* thermal atomic layer deposition of Mo3Si from MoBr4, followed by SiCl4 and then H2, on the Si-terminated Mo3Si(110) surface, doses: 10 Pa for 2 s then 100 Pa for 10 s then 100 Pa for 10 s, with 5 s purges: a mean-field microkinetic model on rev-vdW-DF2 (worse than guessing on published processes) (remark: this model missed its lab check; growth from the precursor alone may be false; self-limited growth, off the film's composition; the amount may depend on the film's assumed reach) net GPC (Mo, 300 °C) 3.3 atoms/nm², net GPC (Si, 300 °C) 0.59 atoms/nm²
* thermal-mode ALD Mo on Mo(110) (precursor: Mo(C6H6)2, co-reactant: (CH3)2NNH2), doses: 10 Pa for 2 s then 100 Pa for 10 s, with 5 s purges: a mean-field microkinetic model on RPBE//rev-vdW-DF2 (worse than guessing on published processes) (remark: this model missed its lab check; the model has no sink for the precursor's carbon, so any that stays limits growth; saturation is unsure, as dense layers rebuild the surface; no growth of Mo, with solid Mo2C favoured; that may be false, as this functional puts deposition too far uphill; the precursor alone deposits more if its residues can form a compound) net GPC (Mo, 300 °C) 0.00 atoms/nm²
* MoBr4/SiH4/H2 thermal ALD of MoSi2 (dosed in that order) on Si-terminated t-MoSi2(112) (t = tetragonal), doses: 10 Pa for 2 s then 100 Pa for 10 s then 100 Pa for 10 s, with 5 s purges: a mean-field microkinetic model on optB88-vdW//rev-vdW-DF2 (worse than guessing on published processes) (remark: this model missed its lab check; growth from the precursor alone may be false; some by-products' volatility is assumed; saturation is unsure, as dense layers rebuild the surface; no growth of MoSi2, with solid MoBr2 favoured; that may be false, as this functional puts deposition too far uphill; not yet steady) net GPC (Mo, 200 °C) 0.0077 atoms/nm², net GPC (Si, 200 °C) 0.00 atoms/nm²